According to rVV10, Sb on the Ta site (site 1 of 3) in 4H(a)-TaSe2 (1-in-12 replacement) has a substitution energy E_sub of 3.20 eV.
According to vdW-DF3-opt2, Sb on the Te site (site 1 of 3) in ordered W0.75Mo0.25S1.25Te0.75 in P3m1 (1-in-9 replacement) (remark: doubtful: it includes the strain energy of another functional's geometry) has a substitution energy E_sub of 0.61 eV.
According to r2SCAN+rVV10+SOC, Cd on the Pt site in Cu3Au-type Pt3In (1-in-24 replacement) has a substitution energy E_sub of -0.12 eV.
At the BEEF-vdW level, Ir on the Co site in Mn-Co-Ga compound MnCoGa2 in P4/mmm (1-in-8 replacement) (remark: doubtful: it includes the strain energy of another functional's geometry) shows a substitution energy E_sub of -0.09 eV.